According to r2SCAN meta-GGA, NiPdGe in P4/nmm has a density of 9.75 g/cm³, an energy above the convex hull of competing phases of -45 meV/atom, a cohesive energy Ec of 4.65 eV/atom and a density of states at the Fermi level of 0.15 per eV per atom. Experiment gives it a density of 9.74 g/cm³ (PbFCl type, X-ray density, X-ray diffraction).

According to r2SCAN meta-GGA, Li2ZrPd2As2 in R-3m has a density of 7.01 g/cm³, a cohesive energy Ec of 4.07 eV/atom and a density of states at the Fermi level of 0.20 per eV per atom.

According to r2SCAN+U, Ba2TiSiO6 in P21/m has a density of 4.36 g/cm³ and an energy above the convex hull of competing phases of 78 meV/atom.

According to r2SCAN meta-GGA, ordered Sr0.5Ca1.5Pb in I-42d has a density of 4.51 g/cm³, an energy above the convex hull of competing phases of 51 meV/atom and a cohesive energy Ec of 2.97 eV/atom.